DFT results

Pb2TaTiO6 (Fm-3m) | revTPSS (remark: doubtful: it includes the strain energy of another functional's geometry) | formation enthalpy -2.24 eV/atom
orthorhombic Ti₃CoPd₂Ge₃ (Amm2) | DFT (LDA) (remark: doubtful: it includes the strain energy of another functional's geometry) | formation enthalpy -0.70 eV/atom
ScNbGe2F6 (Amm2) | r²SCAN+rVV10 | formation enthalpy -2.39 eV/atom
monoclinic BiSbSe₃ (Cm) | PBEsol+D3(BJ) (remark: doubtful: it includes the strain energy of another functional's geometry) | formation enthalpy -0.26 eV/atom
trigonal ZrSSe (P3m1) | optB88-vdW | formation enthalpy -1.65 eV/atom
monoclinic HfPdTe₄ (P2/m) | rVV10 | formation enthalpy -0.43 eV/atom
Fe3MnPt3Ni (P2/m) | DFT (LDA) (remark: doubtful: it includes the strain energy of another functional's geometry) | formation enthalpy -0.09 eV/atom
tetragonal Hf₂MoN₃ (I4/mmm) | DFT (r2SCAN) (remark: doubtful: it includes the strain energy of another functional's geometry) | formation enthalpy -1.47 eV/atom